| Compound | System | Functional | Remark | Highest occupied level of the slab's upper half (relative to vacuum) [eV] | Lowest unoccupied level of the slab's upper half (relative to vacuum) [eV] |
|---|---|---|---|---|---|
| H-covered GaAs(110) at a coverage of 8.9 H atoms/nm², starting from the clean surface | 1.35 nm² surface cell | HSE06//r2SCAN+rVV10 | r2SCAN+rVV10 missed its lab check on level shifts | -5.19 | -3.06 |
| H-terminated Ge(110) (one H per top Ge atom) with 4.4 H per nm² replaced by Br | 1.36 nm² surface cell | r2SCAN+rVV10 | this method missed its lab check on level shifts | -5.46 | -4.41 |
| initially bare tetragonal SrTiO3(001), TiO2-ended, after replacing 9.9 O per nm² by S | 1.21 nm² surface cell | HSE06//r2SCAN+rVV10 | a rebuilt layer, which a real surface needn't reach | -7.03 | -4.21 |
| GaN(0001) at θ(F) = 0.75 ML with respect to top-layer Ga, with 1.9 × 10¹⁴ HF cm⁻² adsorbed | 1.05 nm² surface cell | HSE06//r2SCAN+rVV10 | a rebuilt layer, which a real surface needn't reach; the polar slab has an unscreened field | -8.23 | -4.19 |